DFT results

Cd5S2Se2Te (space group No. 119)
functional: GGA-PBEsol
calculated smallest direct gap: 0.417 eV

(010)-oriented SnSiO4 surface (space group No. 65), 9.7 Å film
functional: HSE06@PBE
calculated smallest direct gap: 3.158 eV

W2S3Se (space group No. 31), freestanding sheet, 3 layers
functional: HSE
calculated smallest direct gap: 1.579 eV

titanium(IV) sulfide (space group No. 194), freestanding sheet, 2 layers
functional: rev-vdW-DF2
calculated smallest direct gap: 0.877 eV

(11-20)-oriented InGaSb2 surface (space group No. 156), 8.9 Å film
functional: r²SCAN
calculated smallest direct gap: 1.433 eV
measured: bulk Ga0.5In0.5Sb (alloy, F-43m): band gap = 0.43 eV

CdSnS2 (space group R3m), sheet, 3 layers
functional: PBE+D3(BJ)
remark: doubtful: the gap is so narrow that the bands may be crossed or inverted
calculated smallest direct gap: 0.169 eV

In4Se3S (space group No. 8), freestanding sheet, 1 layer
functional: HSE06@PBE
calculated smallest direct gap: 2.446 eV

(10-10)-oriented w-aluminum nitride surface, 13.6 Å film
functional: HSE06@PBE
calculated smallest direct gap: 4.029 eV
measured: bulk AlN (2H, P63mc): band gap = 6.2 eV (direct)

thallium(I) fluoride-II, freestanding sheet, 2 layers
functional: rev-vdW-DF2
calculated smallest direct gap: 3.292 eV

Ca2SeTe (space group R-3m), (11-20) surface, 6.5 Å film
functional: HSE
calculated smallest direct gap: 1.794 eV

Bi3SbTe6 (space group Pm)
functional: HSE06@PBE
calculated smallest direct gap: 0.463 eV

(10-10)-oriented KAgBr2 surface (space group No. 164), 14.7 Å film
functional: PW91
calculated smallest direct gap: 2.321 eV